First-principles data

transition-state theory on r2SCAN+rVV10 predicts that the reaction RuCp2 → C10H9Ru* + H* (by C-H scission, on the surface's metal atoms; RuCp2 = bis(cyclopentadienyl)ruthenium) at a full inhibitor layer of trimethoxy(propyl)silane (bound by Si(nPr)(OMe)3 → SiC5H13O2* + CH3O*; 1.7 per nm²), less one molecule per cell, on bare (100) face of TiN (1.78 nm² supercell, gas pressure 10 Pa) (remark: not checked against measurements; from a constrained structure, not a true saddle; other bonds change too; with estimated vibrations) has a log k_b (base 10, backward reaction, s⁻¹) at 250 °C of 12.5.